Calculated properties

According to LDA, Na8Tl2Cl3F5Br2 (Pm) (remark: doubtful: it includes the strain energy of another functional's geometry) has a ΔH_mix relative to Na4TlCl4Br (R-3m) and Na4TlF4Br (R-3m) of 27.84 meV/atom.